Simulation summary

Q: What does PBEsol give for IrNi2Rh [No. 99]?
A: The unit-cell parameter a is 2.652 Å and the lattice parameter c is 6.921 Å.

Q: What does N12 give for As3Au6Cs2Rb4Sb [No. 6] (remark: doubtful)?
A: The electron effective mass m* is 0.31 m₀.

Q: What does r2SCAN+rVV10 give for a 2D sheet of Pt2S10Sn3 [No. 12] (1L)?
A: The direction-averaged hole mass mh (harmonic mean) is 0.575 m₀.

Task: estimate the r²SCAN result for the IPtSr2 (100) surface [No. 11] (thickness t = 12.3 Å) (remark: doubtful).
Answer: electronic density of states near the Fermi level (within about 0.2 eV) 0.360 states/eV per atom

Task: estimate the PET-OMat-S (machine-learned potential) result for a neutral Sb-on-P antisite (SbP) (site 4 of 6) in Al4Ga3P6Sb [No. 160] (42 atoms per supercell, pure elements as reference).
Answer: E_f 0.93 eV

Q: What does PBEsol give for the neutral Mg vacancy (VMg) in C2MgZr3 [No. 194] (36 atoms per supercell, pure elements as reference)?
A: The E_f is 1.70 eV.

Q: What does r2SCAN+SOC give for the AlAu (100) surface [No. 129] (thickness t = 10.6 Å)?
A: The electronic density of states near the Fermi level (within about 0.2 eV) is 0.298 states/eV per atom.

Task: estimate the r²SCAN result for AgO6Sr5 [No. 12].
Answer: calculated VBM–CBM gap 0.00 eV

Task: estimate the HISS result for the HfO4V (010) surface [No. 14] (thickness t = 7.7 Å).
Answer: CBM depth below vacuum 5.48 eV

Q: What does PBEsol give for the (001) surface of Ir5Rh4 [Immm] (22.8 Å film)?
A: The electronic density of states near the Fermi level (within about 0.2 eV) is 1.117 states/eV per atom.

Task: estimate the rVV10 result for As substituting for S (site 1 of 2) in ZrS2 [P63mc] (1 in 16).
Answer: calculated largest spacing between adjacent energy levels near the Fermi level 0.302 eV and calculated energy separation between the highest filled and lowest empty states 0.000 eV
As measured, undoped ZrS2 (P-3m1) has a band gap of 1.82 eV.

Q: What does r²SCAN give for the AlCuNi (001) surface [No. 63] (thickness t = 7.6 Å)?
A: The surface formation energy is 2.03 J m-2.

Task: estimate the vdW-DF-cx result for the neutral Al vacancy (VAl) (next to 11 Al and 1 Ni) in Al8Ni [No. 139] (periodic cell with 27 atoms).
Answer: electronic density of states near the Fermi level (within about 0.4 eV) 0.451 states/eV per atom

Q: What does HSE12s give for the C4Si2TiW (11-20) surface [No. 156] (thickness t = 6.3 Å)?
A: The calculated VBM–CBM gap is 0.45 eV.

Task: estimate the r2SCAN+D3(BJ) result for a 2D sheet of ordered PtSe1.8Te0.2 [No. 8] (number of layers: 2) (remark: doubtful).
Answer: E_vac − E_VBM 5.26 eV

Task: estimate the HSE06 result for the (11-20) surface of Pt2CuIn4 [R-3m] (6.4 Å film) (remark: doubtful: it includes the strain energy of another functional's geometry).
Answer: surface formation energy 0.90 J m-2

Q: What does PBEsol give for Ge2SbZr5 [No. 69]?
A: The electronic density of states near the Fermi level (within about 0.4 eV) is 0.864 states/eV per atom.

Q: What does HISS give for Ta8V [No. 139]?
A: The electronic density of states near the Fermi level (within about 0.2 eV) is 1.087 states/eV per atom.

Q: What does HSE06 give for the ordered Mg0.8Cd0.2Te (11-20) surface [No. 160] (thickness t = 4.6 Å)?
A: The E_vac − E_VBM is 6.35 eV.

Q: What does PBEsol give for the neutral O vacancy (VO) (next to 2 Mo and 1 Nb) in MoNbO4 [No. 119] (30 atoms per supercell, pure elements as reference)?
A: The E_f is 5.37 eV.

Q: What does HSE06 give for Ag on the Nb site (AgNb) (5-fold site) in tetragonal N3Nb4 (1 in every 20 substituted)?
A: The electronic density of states near the Fermi level (within about 0.4 eV) is 0.307 states/eV per atom.

Q: What does r2SCAN+SOC give for the LaPd2Sb2Zr (11-20) surface [No. 164] (thickness t = 9.1 Å)?
A: The electronic density of states near the Fermi level (within about 0.2 eV) is 0.679 states/eV per atom.

Task: estimate the PBEsol+D3 result for the Al2AsBP2 (100) surface [No. 119] (thickness t = 9.1 Å) (remark: doubtful: it includes the strain energy of another functional's geometry).
Answer: surface formation energy 1.02 J m-2

Task: estimate the HSE06+D3(BJ) result for a neutral interstitial Ar atom (Ar_i) in AlAsSe3 [No. 12] (30 atoms per supercell, pure elements as reference) (remark: doubtful: it includes the strain energy of another functional's geometry).
Answer: E_f 0.73 eV